According to PBEsol+DMFT, the (100) facet of titanium niobium germanide TiNb₂Ge₂ (#127) (6.7 Å slab) has a largest persistent d-electron local moment in the paramagnet of 0.281 Bohr magnetons, a largest equal-time local magnetic moment of any d shell of 1.815 Bohr magnetons and a mass enhancement m*/m of 1.177.